Calculated properties

the reaction Al(Me-amd)(CH3)2* → Al(CH3)2* + Me-amd* on Ru(10-11), Me-amd: N,N'-dimethylacetamidinate | rev-vdW-DF2 (remark: this method puts whole depositions too far uphill) | ΔEr (each adsorbed species calculated separately) -0.25 eV
reaction MoO(acac)2(OH)* → MoO2(acac)2* + H* on Mo(110), acac: acetylacetonate | r2SCAN+rVV10//rev-vdW-DF2 (remark: this method puts whole depositions too far uphill) | ΔEr (each adsorbed species calculated separately) -0.09 eV